Simulation summary

## CdMnSeTe [Cm], +1.5% uniaxial strain along [100], other dimensions held
DFT (r2SCAN) results
largest spin moment on one atom: 4.188 μB

## monoclinic Ga3AlP3As [Cm], -1.5% biaxial strain parallel to (001)
HSE06@PBE results
calculated smallest direct gap: 2.080 eV

## In2GeSiO7 [Cm], +0.75% uniaxial strain along [100]
DFT-PBEsol results
volume: 12.5 Å³ per atom

## WRuIr2O8 [Cmmm], -1% biaxial strain in the (010) plane
DFT-PBE results
longest distance from Ir to its first shell of neighbours: 2.018 Å
strain normal to the (010) plane: 0.477 %

## NiCuSn2 [P-3m1]
DFT-PBEsol results
formation energy: -0.20 eV per atom

## rhombohedral BeCdSSe [R3m]
DFT-PBEsol results
bulk modulus: 66 GPa

## trigonal Al2InGaO6 [P-3m1]
MACE-MPA-0 (machine-learned potential) results
bulk modulus: 188 GPa

## cubic Li3Ga [Fm-3m], +0.5% axial strain in the [111] direction
DFT-PBE results
lattice constant a: 6.389 Å
density: 2.306 g/cm³
mean distance to the nearest neighbour: 2.763 Å
shortest distance from Ga to its first shell of neighbours: 2.763 Å
longest distance from Ga to its first shell of neighbours: 2.776 Å
mean transverse strain: -0.064 %

## NbMoCo6 [P4/mmm]
PET-OMat-S (machine-learned potential) results
lowest optical phonon at the zone centre (negative if imaginary): 145.8 cm⁻¹

## tetragonal Pb2FeNbO6 [P4/mmm], +2.4% biaxial strain parallel to (001)
revPBE results
remark: not the ground state
net magnetic moment: 0.43 μB per atom

## trigonal CaCd2As2 [P-3m1], (0001)-plane biaxial strain: +3%, cell clamped out of plane
DFT-PBE results
energy relative to the unstrained cell: 15.80 meV/atom
mean in-plane stress, positive in tension: 3.375 GPa

## tetragonal Lu2CoAl8 [P4/mmm]
PET-OMAD-S (machine-learned potential) results
volume: 17.0 Å³ per atom

## rhombohedral Si3C [R3m]
DFT-PBEsol results
density of states within about 0.2 eV of the Fermi level: 0.230 states/eV per atom
mean Fermi velocity: 8.258 10⁵ m/s

## hexagonal WMoS4 [P-6m2]
GFN1-xTB (tight binding) results
remark: doubtful: it relaxed to a cell whose proportions differ from the given one's by over 8%
lowest optical phonon at the zone centre (negative if imaginary): 22.72 cm⁻¹

## tetragonal GaSbP2 [P-4m2], under an applied pressure of 1.5 GPa
MACE-MPA-0 (machine-learned potential) results
volume: 24.0 Å³ per atom

## rhombohedral In6AlP7 [R3m]
DFT-PBE results
mean electron effective mass: 0.06 electron masses

## tetragonal Pb3SnTi2O9 [P4/mmm]
DFT-PBEsol results
density: 8.650 g/cm³
mean distance to the nearest neighbour: 2.123 Å
lattice constant a: 3.980 Å
lattice constant c: 11.88 Å
mean distance from the Sn site to its 6 nearest neighbours: 2.019 Å

## trigonal Nb2CN [P3m1], -2% axial strain in the [1-100] direction
DFT-PBE results
mean transverse strain: 0.797 %

## ruthenium, +1.5% biaxial strain parallel to (0001)
optB86b-vdW results
lowest optical phonon at the zone centre (negative if imaginary): 191.1 cm⁻¹

## monoclinic Au3Al2GaS6 [Cm]
revPBE results
formation energy: -0.40 eV per atom

## cubic Cs4I3Br [Im-3m], under an applied pressure of 3 GPa
DFT-PBE results
static dielectric constant: 6.7

## hexagonal nickel antimonide, -1% biaxial strain parallel to (0001)
DFT-PBEsol results
calculated band gap: 0.00 eV

## trigonal Al3As2Sb [P3m1]
SevenNet-0+D3(BJ) (machine-learned potential) results
lowest optical phonon at the zone centre (negative if imaginary): 27.09 cm⁻¹

## Pd2GeSi [Pmc21], -3% biaxial strain in the (001) plane
rev-vdW-DF2 results
density of states within about 0.2 eV of the Fermi level: 0.233 states/eV per atom

## YAlO3 [R32], -2% uniaxial strain along [0001]
DFT-PBEsol results
lattice constant a: 5.363 Å
lattice constant c: 13.49 Å
density: 4.859 g/cm³
mean distance to the nearest neighbour: 2.002 Å
shortest distance from O to its first shell of neighbours: 1.966 Å
longest distance from O to its first shell of neighbours: 2.131 Å
experimental value: unstrained YAlO3 (orthorhombic perovskite, Pnma): density 5.35 g/cm³

## orthorhombic InAlN2 [Pmc21], +0.8% biaxial strain parallel to (001)
DFT-PBE results
remark: without LO-TO splitting
highest zone-center phonon frequency: 687 cm⁻¹

## tetragonal ThCu2Sn2 [P4/nmm], -1% biaxial strain parallel to (001)
DFT-PBEsol results
volume: 20.1 Å³ per atom

## tetragonal VMnZn6 [P4/mmm], -1.6% biaxial strain parallel to (001)
DFT-PBEsol results
remark: doubtful
net magnetic moment: 0.19 μB per atom

## orthorhombic WMoP2I2 [Pmc21], -3% biaxial strain parallel to (010)
r2SCAN+D3(BJ) results
longest distance from P to its first shell of neighbours: 2.736 Å
strain normal to the (010) plane: 1.142 %

## trigonal MnVAs2 [P-3m1], cell parameters taken from MnVSb2
DFT (LDA) results
net magnetic moment: 1.20 μB per atom

## orthorhombic W3MoN4 [Pmm2], -0.8% biaxial strain parallel to (100)
DFT-PBE results
longest distance from W to its first shell of neighbours: 2.205 Å
strain normal to the (100) plane: 0.539 %

## PtPdNi2Ge4 [Pm], +1% biaxial strain in the (001) plane
DFT-PBEsol results
volume: 14.7 Å³ per atom